Simulation summary

crystal; space group; system; method; remark; result
CaMgPCl(213̄0); P6₃mc, no. 186; -; DFT-r2SCAN; -; surface energy 0.7 J/m²
TaRe₃N₆; P6₃/mcm, no. 193; -; DFT-r2SCAN; -; "crystal density 12.42 g/cm3; energy above the convex hull of competing phases 84 meV per atom; cohesive energy of the solid 6.23 eV atom⁻¹; density of states at the Fermi level 0.58 per eV per atom"
AcNiC2; P41; (113) surface, no spin; DFT-r2SCAN; -; surface energy 0.9 J/m²
Pt₄Cu₃Au₁₂; R3, no. 146; slab: large; RPBE; +0.43 eV on another face; ΔE_H* − ΔE_S* (RPBE) 0.89 eV
Mn₂GaAl₃B₂; Pmmn, no. 59; -; DFT-r2SCAN; -; magnetic moment per atom 0.0 μB/atom
Ca₆In₂O; Fm3̄m, no. 225; -; DFT-r2SCAN; -; bulk modulus B 37 GPa
MnAl₂As₃; R3m, no. 160; -; DFT-r2SCAN; -; E_form -0.4 eV atom⁻¹
Sr₂₉Sm₂O₃₂; I4/mmm, no. 139; -; DFT-r2SCAN; -; E_form -3.0 eV atom⁻¹
Mn₆Fe₄Ge₅Si; Cm, no. 8; H interstitial defect (Hᵢ); DFT-r2SCAN; -; "single-atom hydrogen binding energy in the host -0.22 eV; excess volume of the cell with one added H atom over the pristine cell 2.4 Å3; difference in total cell magnetic moment (with minus without one interstitial H atom) 1.78 μB; decrease in total magnetic moment on adding one H atom -1.78 μB"
Na₁₂Li₃CuMg₄Mo₁₂O₄₈; R3̄, no. 148; -; DFT-r2SCAN; -; mean atomic volume 13 A^3/atom
Bi₄Se₃S₃; Pmc2₁, no. 26; -; r²SCAN+D4; -; "shear modulus μ 15 GPa; Young's modulus E 39 GPa"
Mg3ZnO4; P63/mmc; -; DFT-HSE06; -; calculated band gap Eg 3.9 eV
RuAl₂; P6₂22, no. 180; -; DFT-r2SCAN; -; "shear modulus μ 114 GPa; Young's modulus E 283 GPa"
ZnTa₂O₆; P3̄1m, no. 162; -; DFT-r2SCAN; -; "crystal density 8.40 g/cm3; energy above the convex hull of competing phases 50 meV per atom; cohesive energy of the solid 6.57 eV atom⁻¹"
Ga₂SeS; Pmn2₁, no. 31; -; r²SCAN+rVV10; -; "shear modulus μ 14 GPa; Young's modulus E 38 GPa"
Ge₆N₇; P6/m, no. 175; -; DFT-r2SCAN; -; "weighted surface energy of the Wulff shape 0.70 J/m²; proportion of the equilibrium particle surface occupied by the dominant facet type 51 %; flatness of the Wulff construction 1; particle elongation (Gibbs–Wulff construction) 2; particle sphericity from the Wulff construction 0.88; 5 nm particle formation energy 0.159 eV atom⁻¹"
KTl₃Cr₂V₂Cl₁₀F₂; P1, no. 1; -; DFT-r2SCAN; -; E_form -1.7 eV atom⁻¹
Hf₆Al₃Ge₄Si₃Te₂; I4̄m2, no. 119; -; r²SCAN+rVV10; -; "shear modulus μ 72 GPa; Young's modulus E 176 GPa"
Ta₁₅VW₁₆O₈₇Se; R3m, no. 160; -; r²SCAN+rVV10; -; magnetic moment per atom 0.0 μB/atom
CaHf₄CN₄; R3̄m, no. 166; -; DFT-PBEsol; -; magnetic moment per atom 0.0 μB/atom
beta-ZnP₂; P2₁/c, no. 14; Si on the P site (Si(P)); the study of a defect (r²SCAN, against HSE06's band edges); -; E_form (mid-gap Fermi level, growth conditions favoring the defect) 1.28 eV
Ti₁₆N₁₅(001); P4/mmm, no. 123; -; the study of adsorption in HSE06+D4 (starting from r²SCAN's structures); -; "E_ads(H) from HSE06+D4 0.17 eV; E_ads(N) from HSE06+D4 1.05 eV; difference in adsorption energies ΔE_ads(H) − ΔE_ads(N) from D4-corrected HSE06 -0.88 eV"
Sr3NiCu3; C2/m; -; DFT-r2SCAN; -; mean atomic volume 25 A^3/atom
Rb₂Mg₁₇Te₁₈; P4̄m2, no. 115; -; r²SCAN+rVV10, for its lowest face; -; "surface energy 0.19 J/m²; E_vac − E_VBM for this surface 2.10 eV"
InAlSe₂(100); I4/mcm, no. 140; -; RPBE; relaxed again to a volume 14% larger than its try's; "O adsorption energy (RPBE) 0.79 eV; RPBE Ead(CO) -0.03 eV; DFT-RPBE adsorption energy of atomic oxygen minus that of CO 0.82 eV"
Ba₃SnS₅; I4/mcm, no. 140; -; DFT-r2SCAN; -; "shear modulus μ 23 GPa; Young's modulus E 57 GPa"
Pb₂(PO₄)Cl; P2₁/c, no. 14; -; DFT-r2SCAN; -; "shear modulus μ 16 GPa; Young's modulus E 40 GPa"
Sc₄Hf₃S₁₂; C2/m, no. 12; -; r²SCAN+D4; -; "crystal density 4.39 g/cm3; energy above the convex hull of competing phases 29 meV per atom"
Ta₃VC₄; Pm3̄m, no. 221; H interstitial defect (Hᵢ); DFT-PBEsol; -; "single-atom hydrogen binding energy in the host -1.40 eV; excess volume of the cell with one added H atom over the pristine cell 3.6 Å3; difference in total cell magnetic moment (with minus without one interstitial H atom) 0.00 μB"
HfGaSb; P4/nmm, no. 129; H interstitial defect (Hᵢ); r²SCAN+rVV10; -; "single-atom hydrogen binding energy in the host 0.28 eV; excess volume of the cell with one added H atom over the pristine cell 1.9 Å3; difference in total cell magnetic moment (with minus without one interstitial H atom) 0.00 μB"
L12 NbIr₃; -; -; DFT-r2SCAN; -; bulk modulus B 339 GPa
FeAl₃Sb₄(114); P4̄m2, no. 115; -; DFT-r2SCAN; -; surface energy 0.6 J/m²